crystal, space group, method, bulk modulus [GPa]
Zr8N7 (zirconium nitride), "C2/m, monoclinic", r2SCAN, 237
BaMo2O16P4, "P2_1/c, monoclinic", r2SCAN+U, 74